When monoclinic Mg-Pt-Zn compound Mg₈PtZn₂ [C2/m] is calculated with r2SCAN, the ΔE_f is -0.24 eV/atom.
When Ti12Al3Sb [Pmmm] is calculated with r2SCAN, the ΔE_f is -0.28 eV/atom.
We ran r2SCAN on tetragonal Ca₂Rh₅AlP₂ (calcium rhodium aluminum phosphide) [P4/mbm] and found that its ΔE_f is -0.90 eV/atom.
We ran r2SCAN on tetragonal V-Mo-Pt compound V₄MoPt₅ [P4/mmm] and found that its ΔE_f is -0.57 eV/atom.
We ran r2SCAN on hexagonal RaThN₂ (radium thorium nitride) [P6₃/mmc] and found that its ΔE_f is -1.28 eV/atom.
When monoclinic NiO₆Pd₂Se [C2/c] is calculated with r2SCAN+U, the ΔE_f is -0.74 eV/atom.
When orthorhombic HfV₃B₄ (hafnium vanadium boride) [Pmm2] is calculated with r2SCAN, the ΔE_f is -0.82 eV/atom.
When Ir2FeSi [Cmcm] is calculated with r2SCAN, the ΔE_f is -0.40 eV/atom.
We ran r2SCAN on monoclinic LiCd₂InS₄ (lithium cadmium indium sulfide) [Cm] and found that its ΔE_f is -0.95 eV/atom.
When NaCaVCl6 [P-31c] is calculated with r2SCAN+U+rVV10, the ΔE_f is -2.03 eV/atom.
We ran r2SCAN+rVV10 on cubic Ca₂AgSb (calcium silver antimonide) [Fm-3m] and found that its ΔE_f is -0.76 eV/atom.
We ran r2SCAN on Sr2Np2N5 [Ima2] and found that its ΔE_f is -1.31 eV/atom.
When orthorhombic RbPu₂Br₇ (rubidium plutonium bromide) [Cmmm] is calculated with r2SCAN+rVV10, the ΔE_f is -1.90 eV/atom.
When orthorhombic Ta₆Cr₃Fe₃C₂ (tantalum chromium iron carbide) [Imm2] is calculated with r2SCAN, the ΔE_f is -0.25 eV/atom.
We ran r2SCAN on tetragonal AsNi₅Sb [P4/mmm] and found that its ΔE_f is -0.17 eV/atom.
We ran r2SCAN+U+rVV10 on triclinic Cs₂FeBr₄ (cesium iron bromide) [P-1] and found that its ΔE_f is -1.56 eV/atom.